DFT results

C<sub>6</sub>H<sub>3</sub>Cl<sub>3</sub> (C2/c) (-0.8% isotropic strain within the (001) plane) was studied in DSH, where its calculated smallest direct gap equals 6.683 eV. Within rVV10, C<sub>8</sub>H<sub>6</sub>Te<sub>2</sub> (P2<sub>1</sub>/c) (remark: doubtful) is found to have a mean electron effective mass of 1.89 electron masses. Within PBEsol, Pt4NiAl2Ge3 (Amm2) is found to have a volume of 14.5 Å³ per atom. PdHgCu3 (C2/c) was studied in AM05, where its calculated band gap equals 0.00 eV.